Calculated properties

r2SCAN run on BaSiF6 in No. 10, same cell size and shape as BaTiF6 (remark: doubtful) finished: direction-averaged hole mass mh (harmonic mean) = 8.266 m₀
PBEsol run on InAlSe3 in R32 finished: ΔEf = -0.62 eV atom⁻¹
rigid-ion Morse (force field) run on SnZrCa2O6 in No. 25 finished: lowest optical-branch frequency at the BZ center (negative for an imaginary mode) = 61.08 cm⁻¹
SevenNet-l3i5 (machine-learned potential) run on L10 IrMn in P4/mmm, -2.4% biaxial strain in the (110) plane finished: elastic strain energy = 17.13 meV/atom, average in-plane normal stress (+ tensile, − compressive) = -9.596 GPa
PBE+D2 run on β-GaS in P63/mmc, -0.8% biaxial strain in the (0001) plane finished: calculated Eg = 1.59 eV; vs measured: unstrained GaS (P63/mmc): band gap = 2.5 eV
PBEsol run on AlGaCoPd in No. 99, under 6 GPa finished: magnetization M = 0.11 μB/atom
PBEsol run on cubic LaAlO3 in Pm-3m, -1.5% biaxial strain in the (001) plane finished: calculated direct band gap = 3.331 eV; vs measured: unstrained LaAlO3 (perovskite, R-3c): band gap = 5.6 eV
MACE-MPA-0 (machine-learned potential) run on HgCdSeTe in No. 156 finished: V/N = 33.6 A^3/atom